Calculated properties

tetragonal Ba₂AgTeO₆ [I4/m]; DFT (r2SCAN); crystal density 6.82 g/cm3; cohesive energy E_c 4.51 eV/atom